Calculated properties

With r2SCAN meta-GGA, we obtain for omega-phase zirconium a r²SCAN ΔE<sub>ads</sub>(F) of -2.936 eV. With r2SCAN meta-GGA, we obtain for Au2TlBi2 (I4/mmm) a mean atomic volume of 27 Å³ per atom. With r2SCAN meta-GGA, we obtain for intermetallic Ag<sub>8</sub>In<sub>3</sub> (C2/m) a bulk modulus B of 90 GPa. Calculations on DyNi4In6(10-10) (P-6m2) with r2SCAN meta-GGA (remark: on the Dy side of (10−10), O next to Dy, H to Dy and In) yield a r2SCAN activation energy for dissociation of adsorbed H<sub>2</sub>O of 0.56 eV and a r²SCAN transition state energy for dissociative chemisorption of H<sub>2</sub>O of -0.408 eV. Calculations on SbTe<sub>2</sub> (P-3m1) with r2SCAN+rVV10 yield a mean atomic volume of 32 Å³ per atom. With r2SCAN meta-GGA, we obtain for Sr2VO4Br (Pbcm) a calculated density of 4.32 g/cm^3, a formation energy with respect to competing phases of -28 meV atom⁻¹ and a cohesive energy of 5.67 eV atom⁻¹. Calculations on a vanadium substitutional on silicon in CdI2-type silicon disulfide (P-3m1) with r2SCAN+rVV10, against HSE06's band edges yield a donor ionization energy ΔE<sub>D</sub> from the conduction band edge of 1.67 eV, an acceptor ionization energy ΔE<sub>A</sub> from the valence band edge of 1.08 eV and a depth of the deepest CTL from the closest band edge of 1.08 eV. With HSE06 hybrid DFT, we obtain for La<sub>2</sub>Si<sub>3</sub>O<sub>9</sub> (P-1) a calculated minimum vertical gap between the valence and conduction bands of 6.18 eV. Calculations on the (111) surface of Zn16SnSi16Sb31 (C2) with r2SCAN meta-GGA yield a specific surface energy of 0.7 J m-2. Calculations on RuSi2 (C2/m) with r2SCAN meta-GGA yield a calculated density of 6.25 g/cm^3, a formation energy with respect to competing phases of 73 meV atom⁻¹, a cohesive energy of 5.70 eV atom⁻¹ and a N(E<sub>F</sub>) of 0.16 per eV per atom. Calculations on lanthanum vanadium germanide (LaVGe<sub>3</sub>) (P6<sub>3</sub>/mmc) with r2SCAN+rVV10 yield a calculated density of 6.95 g/cm^3, a formation energy with respect to competing phases of -51 meV atom⁻¹, a cohesive energy of 4.93 eV atom⁻¹ and a N(E<sub>F</sub>) of 0.13 per eV per atom. Calculations on lutetium indium nitride (Lu<sub>4</sub>InN<sub>3</sub>) (P6<sub>3</sub>/mmc) with r2SCAN meta-GGA yield a mean atomic volume of 16 Å³ per atom. Calculations on Cu<sub>24</sub>Ti<sub>3</sub>IrMo<sub>4</sub>Se<sub>32</sub> (Cm) with r2SCAN meta-GGA yield a bulk modulus B of 37 GPa. Calculations on the (211) surface of FeIr3 (Pm-3m) with r2SCAN meta-GGA yield a specific surface energy of 2.7 J m-2. With r2SCAN meta-GGA, we obtain for G-phase Mg<sub>6</sub>Ni<sub>16</sub>Ge<sub>7</sub> a shear modulus μ of 66 GPa and a Young's modulus of 172 GPa. Calculations on a (11-20)-oriented Cd<sub>4</sub>TeS<sub>3</sub> surface (R3m) with r2SCAN+rVV10 yield an electron affinity χ from a semilocal functional of 4.87 eV and an ionisation potential from a semi-local functional of 5.08 eV.